{"compound": "gas-phase protolysis Ru(MeCp)2 + HI → Ru(MeCp)I + MeCpH", "system": "MeCpH: 1-methylcyclopentadiene", "method": "ωB97X-D3(BJ)", "Ru-I distance (new bond, first product) [angstrom]": 2.55, "Mayer bond order (MBO) of the newly formed Ru–I bond in the first product": 0.97, "q_Hirshfeld(Ru) in product 1 [e]": 0.27, "r(H–C) for the bond formed in the second product [angstrom]": 1.11, "Mayer bond order between the newly bonded H and C atoms in the second product": 0.92}